DFT results

When the F-Si pair (F_i–Si_C) in 4H-silicon carbide [P63mc] (on the hexagonal site of C, net spin 1 μB at charge 0 and 0 μB at charge -1) is calculated with HSE06 + one-dimensional multiphonon theory (remark: one charge is never the lowest (negative U); from an extrapolated curve; other routes probably dominate; near or past the s-wave limit, so it only shows fast capture; such values missed their lab check badly, and real capture can be far faster), the hole capture cross section by direct multiphonon emission at 300 K for the defect in charge state -1 is 8.7e-15 cm², the hole capture cross section by direct multiphonon emission at 150 K for the defect in charge state -1 is 1.2e-14 cm², the hole capture cross section by direct multiphonon emission at 450 K for the defect in charge state -1 is 9.8e-15 cm², the hole capture coefficient C_p at 300 K by direct multiphonon capture, initial charge state -1 is 7.9e-08 cm³/s and the activation energy of the hole capture cross section near 300 K for charge state -1 is 0.00 eV.
We ran HSE06 ΔSCF on r2SCAN+rVV10 geometries on an O atom (bonded to Mo; accepting 2 H bonds from O; one of 2 alike) of intact adsorbed MoO2Cl2 on OH/H2O-terminated AlN(0001) (3:1, one adsorbate on each top Al atom) (coverage 1.00 per nm²) (remark: not checked against measurements; the slab has an unscreened polarization field; the surface is metastable, as it has a lower form; less sure, as electrons probably drifted into a level that the hole pulls down) and found that its O 1s core-electron binding energy shift (ΔCEBE) relative to O bound to Mo in an isolated MoO2Cl2 molecule is -2.04 eV.
When the reaction MoBr4(g) + 12 SiH2Cl2(g) → MoSi2(s) + 8 SiHCl3(g) + 2 SiBr2(g) + 8 H2(g) is calculated with r2SCAN+rVV10//rev-vdW-DF2 (remark: this method missed its lab check, putting depositions too far uphill), the reaction energy without zero-point or thermal corrections is -0.83 eV, the Δ_rG at 200 °C, p_i = 1 bar for every gas is -3.34 eV, the Δ_rG at 300 °C, p_i = 1 bar for every gas is -3.78 eV and the Δ_rG at 400 °C, p_i = 1 bar for every gas is -4.24 eV.
When a C atom (bonded to 3 H and C; 1.4 Å above the adsorbate-free surface's top heavy atom) of intact adsorbed ZnEt2 on fluorinated (-111) surface of monoclinic HfO2 with 18.3 F atoms per nm² (coverage 0.76 per nm²) is calculated with r2SCAN+rVV10 (remark: the surface is metastable, as it has a lower form; a bond of the surface opens), the length of the shortest carbon–hydrogen bond is 1.09 Å, the maximum C–H bond length is 1.10 Å and the interatomic distance between bonded C atoms is 1.53 Å.